Simulation summary

With r²SCAN + SOC, we obtain for n-type conduction in TlC₃H₂Se (space group P1̄, no. 2) a maximum S²σ/τ at 300 K for abs(S) ≥ 100 μV/K of 8.6 ×10¹⁰ W/(m K² s).